rhombohedral CdAs2PbO6 (#146) by r2SCAN+rVV10 => formation energy from the elements -1.18 eV atom⁻¹
orthorhombic ordered Sn0.5Ge0.5C (#65) by hybrid DFT (HSE06) (remark: doubtful: it includes the strain energy of another functional's geometry) => excess enthalpy over a mechanical mixture of P42/mnm GeC and P42/mnm SnC 39.04 meV per atom
monoclinic Zn2CaPCl3 (#6), using the CaZn2PBr3 cell parameters by PET-OMAD-S+D3(BJ) (machine-learned potential) => lowest optical-branch frequency at the BZ center (negative for an imaginary mode) 45.85 cm-1
rhombohedral SnInAg2Sb2 (#160) by hybrid DFT (HSE06) => calculated VBM–CBM gap 0.00 eV
orthorhombic GaSc2N3 (#71), (001)-plane biaxial strain: +2.4%, cell clamped out of plane by LAK => calculated VBM–CBM gap 1.53 eV
CoCu2In2 (P3m1), on the lattice of CoAu2In2 by optPBE-vdW => density of electronic states g(E) within roughly 0.2 eV on either side of the Fermi level 0.969 states/eV per atom, spin polarization near the Fermi level -52.33 %, maximum spin magnetic moment on a single atom 1.116 μB
tetragonal GaLa2Si2 (#127) by PET-OMat-S (machine-learned potential) => C44 58.76 GPa, Voigt-Reuss-Hill Poisson ratio ν_VRH 0.244, polycrystalline longitudinal sound velocity 4.285 km/s, shear sound speed (polycrystalline) 2.494 km/s, θ_D from elastic constants 284.6 K
monoclinic Cu5Rh (#10) by hybrid DFT (HSE06) => calculated VBM–CBM gap 0.00 eV
tetragonal Mn3Ge (#139), -0.5% isotropic strain within the (100) plane by DFT (r2SCAN) (remark: not the ground state) => calculated VBM–CBM gap 0.00 eV [measured: unstrained Mn3Ge (phase not stated): band gap 0 eV (a metal, no gap)]
trigonal Al6N5As (#157) by hybrid DFT (HSE06) => calculated minimum direct band gap 4.011 eV
trigonal Sn2TiHfC4 (#156) by DFT (LDA) => calculated minimum direct band gap 1.137 eV
tetragonal Ru4MoSc3 (#123) by SOGGA => formation energy from the elements -0.35 eV atom⁻¹
orthorhombic FeNa2Br4 (#65) by hybrid DFT (HSE06) => formation energy from the elements -1.45 eV atom⁻¹
MgZn4Se5 (I-4m2), -4.5% biaxial strain in the (001) plane, other dimensions held by hybrid DFT (HSE06) => calculated minimum direct band gap 2.965 eV
monoclinic AgRbI2O6 (#6) by hybrid DFT (HSE06) => V/N 19.2 Å³/atom
tetragonal AlWNbTi (#99), 7.5 GPa by PET-MAD-S 1.6 (machine-learned potential) (remark: without LO-TO splitting) => highest optical phonon frequency at Γ 328 cm-1
VZr2Se3S3 (P1) by rVV10 => net spin moment 0.11 μ_B/atom
Ta5Mo (Cmmm) by hybrid DFT (HSE06) => density of electronic states g(E) within roughly 0.4 eV on either side of the Fermi level 0.939 states/eV per atom, Hill shear modulus 57.94 GPa, Young's modulus (Voigt–Reuss–Hill average) 159.3 GPa, maximum phonon frequency at Γ (simulation cell) 193.7 cm-1, Voigt-Reuss-Hill Poisson ratio ν_VRH 0.375, polycrystalline longitudinal sound velocity 4.289 km/s
In3NbS4 (I-43m) by r2SCAN+rVV10 => average electron effective mass 0.66 m0
tetragonal BeSr2N2 (#139) by PET-MAD-S 1.6 (machine-learned potential) => V/N 17.3 Å³/atom
hexagonal ScKPo2 (#194) by PET-MAD-S 1.6 (machine-learned potential) => V/N 34.7 Å³/atom
tetragonal HfSc2Mg (#123) by DFT (PBEsol) => density of electronic states g(E) within roughly 0.2 eV on either side of the Fermi level 1.093 states/eV per atom, average v_F 2.187 10⁵ m/s, Hill shear modulus 36.07 GPa, Young's modulus (Voigt–Reuss–Hill average) 90.58 GPa, C11 117.8 GPa, C12 22.78 GPa
tetragonal AlLa (#139) by r2SCAN+rVV10 => V/N 26.8 Å³/atom
moganite (SiO2) (C2/c), +1.5% biaxial strain in the (100) plane by DFT (r2SCAN) => elastic strain energy 1.009 meV per atom, mean in-plane stress (negative in compression) 0.829 GPa